DFT results

Formula; Symmetry; System; Method; Remark; Substitution energy E_sub [eV]
triclinic ordered Si0.5Sn0.5; P1; P replacing Si (site 4 of 4), substitution level 1/16; GGA-PBE; doubtful: it includes the strain energy of another functional's geometry; 0.18
trigonal GaIrTh; P31m; Ru replacing Ir (next to 3 Ga and 6 Th), substitution level 1/9; GGA-PBEsol; -; 0.87
monoclinic ordered In0.5Ga0.5AlO3; Cm; Si replacing In, substitution level 1/4; PET-OMat-S (machine-learned potential); -; -2.02
rhombohedral ordered CdSe0.5Te0.5; R3m; I replacing Te, -1.2% (0001) biaxial strain ({111} of the parent cubic lattice), 1 out of 7 replaced; r2SCAN+D4; -; 0.56
tetragonal Ni3PtCo3Fe; P-4m2; Cu replacing Co (next to 4 Co, 4 Ni and 4 Pt), substitution level 1/12; LDA; doubtful: it includes the strain energy of another functional's geometry; 0.11
monoclinic ordered Hf0.8Zr0.2N; C2/m; C replacing N (site 3 of 3), substitution level 1/15; GGA-PBEsol; -; 1.46
trigonal CSi5; P3m1; B replacing Si (site 2 of 5), substitution level 1/20; GGA-PBE; -; -0.57
cubic ordered Mg0.75Zn0.25O; Pm-3m; Li replacing Zn, substitution level 1/4; r²SCAN; -; -0.03